DFT results

compound, system, theory, remark, quadrupole coupling C_Q of ¹⁷O [MHz], field-gradient asymmetry η
reduced-density amorphous InGaZnO4 (ρ = 5.24 g cm⁻³), "O atom (bonded to 2 Ga and 2 Zn; 3.38 Å from the defect) at interstitial H (charge -1; as a hydroxyl; nearest metals Ga at 2.5 Å, In at 2.8 Å, Zn at 3.1 Å, Ga at 3.2 Å and Zn at 5.4 Å)", r2SCAN, "such values missed their lab check; a learned potential made the glass; it may ionize in a larger cell; metals trap two of the electrons, and in HSE06 such forms are almost never as stable as charge +1; includes a lasting rearrangement of the glass", 3.84, 0.26